Computed values

We ran transition-state theory on rev-vdW-DF2 on r2SCAN+rVV10 geometries on one HF molecule in regular-density glassy SiO2 (structure created by bond switching) (remark: not checked against measurements; the glass is a bond-switching model; uncertain by an order of magnitude or more; a real film may be far more permeable) and found that its log10 of the permeation coefficient in mol/(m·s·Pa) (low-pressure limit, 200 °C, median of 5 cells) is -16.3, its log10 of the permeation coefficient in mol/(m·s·Pa) (low-pressure limit, 400 °C, median of 5 cells) is -15.9 and its log10 of the permeation coefficient in mol/(m·s·Pa) (low-pressure limit, 900 °C, median of 5 cells) is -15.4.
When the band of the bend of OH bonded to two Hf (the 3rd highest in wavenumber of 3 such; one mode per cell) at the reacting site before the step O-H* + O-HfCl3* → (O)2HfCl2* + HCl (earlier: HfCl4 binds at O-H and loses Cl as HCl) on hydroxylated monoclinic HfO2(-111), with 2.3 terminal OH and 2.3 bridging OH per nm² (1.3 nm² cell) is calculated with r2SCAN+rVV10 (remark: such values missed their lab check in r2SCAN+rVV10), the ν̃_harm is 780 cm⁻¹.
We ran rev-vdW-DF2 on an ordered monolayer of the carboxylic acid C13H26O2 (R-COOH → RCOO* + ½ H2, R = dodecyl) on bare NiAl(110) (4.33 molecules per nm², 1 per cell) (remark: this kind of calculation missed its lab check; such tilts were far too large) and found that its chain tilt θt away from the perpendicular to the surface is 40 deg.
When the H-transfer step from adsorbed CH2CHCHCH2 to the Ir(100) surface, CH2CHCHCH2* → CH2CHCHCH* + H* is calculated with optB88-vdW//rev-vdW-DF2 (remark: not checked against measurements), the energy of reaction with all species adsorbed separately is -0.20 eV.